First-principles data

With HSE06, we obtain for a Va_In[0] center in indium titanate (space group Cmcm, No. 63) (48-atom cell, from the pure elements) an energy of formation of 8.90 eV. With r2SCAN+SOC, we obtain for a neutral Ag-on-Bi antisite in Pd6AgBi (space group P4/mmm) (32-atom cell, from the pure elements) (remark: doubtful: it includes the strain energy of another functional's geometry) an energy of formation of 0.88 eV. With r²SCAN, we obtain for a Va_Lu[0] center in Lu-Fe compound LuFe₂ (space group P6₃/mmc, No. 194) (36-atom cell, Fe-rich) (remark: doubtful: it includes the strain energy of another functional's geometry) an energy of formation of 2.02 eV. With BEEF-vdW, we obtain for a Va_Te[0] center (7-fold site) in Sc₇As₂Te₂ (space group Imm2, No. 44) (33-atom cell, from the pure elements) (remark: doubtful: it includes the strain energy of another functional's geometry) an energy of formation of 3.47 eV. Calculations on a Va_Al[0] center (5-fold site) in ordered LaZn₂Ga₀.₅Al₁.₅ (space group P4̄m2, No. 115) (30-atom cell, from the pure elements) with PBEsol yield an energy of formation of 1.63 eV. Calculations on a neutral Ti-on-Ta antisite in TiTaAlN (space group P-6m2) (32-atom cell, from the pure elements) with r2SCAN+SOC yield an energy of formation of -1.23 eV. Calculations on a Va_P[0] center (next to 3 Al and 1 Ga) in ordered Ga₀.₂₅Al₀.₇₅P₀.₅As₀.₅ (space group R3m, No. 160) (32-atom cell, from the pure elements) with PBEsol yield an energy of formation of 3.81 eV. Calculations on a Va_Ge[0] center (site 6 of 13) in ordered Sn₀.₁₈₇₅Ge₀.₈₁₂₅ (space group Cm, No. 8) (48-atom cell, Ge-rich) with HSE06 (remark: doubtful: it includes the strain energy of another functional's geometry) yield an energy of formation of 2.42 eV. Calculations on a Mo_Nb[0] center in Nb-V-Mo compound NbVMo₂ (space group Fm3̄m, No. 225) (32-atom cell, from the pure elements) with HSE06 (remark: doubtful: it includes the strain energy of another functional's geometry) yield an energy of formation of -0.08 eV. With MACE-MPA-0+D3(BJ) (machine-learned potential), we obtain for a Va_O[0] center (next to 3 Al and 1 Mg) in ordered MgGa₀.₅Al₁.₅O₄ (space group R3m, No. 160) (56-atom cell, from the pure elements) an energy of formation of 7.38 eV. Calculations on a Va_Mo[0] center in W-Mo-Co compound W₂MoCo₃ (space group Pmm2, No. 25) (36-atom cell, from the pure elements) with optB88-vdW (remark: doubtful: it includes the strain energy of another functional's geometry) yield an energy of formation of 2.04 eV. Calculations on a neutral Se vacancy in Cd4S3Se (space group P-4m2) (32-atom cell, from the pure elements) with PET-OMat-S (machine-learned potential) yield an energy of formation of 2.69 eV. Calculations on a Va_Pb[0] center (site 1 of 3) in ordered PbS₀.₇₅Te₀.₂₅ (space group Amm2, No. 38) (32-atom cell, from the pure elements) with MS2 (remark: doubtful: it includes the strain energy of another functional's geometry) yield an energy of formation of 2.27 eV. Calculations on a Va_C[0] center (site 3 of 3) in Zr₂Nb₂C₃ (zirconium niobium carbide) (space group R3m, No. 160) (28-atom cell, from the pure elements) with vdW-DF3-opt1 (remark: doubtful: it includes the strain energy of another functional's geometry) yield an energy of formation of 1.89 eV. Calculations on a Cu_Al[0] center (site 4 of 4) in Cu-Al compound CuAl₇ (space group P4/mmm, No. 123) (32-atom cell, Al-rich) with SG4 (remark: doubtful: it includes the strain energy of another functional's geometry) yield an energy of formation of -0.17 eV. With PET-MAD-S 1.6 (machine-learned potential), we obtain for a Va_Si[0] center (site 2 of 4) in Si₄C (space group C2/m, No. 12) (30-atom cell, Si-rich) an energy of formation of 2.63 eV.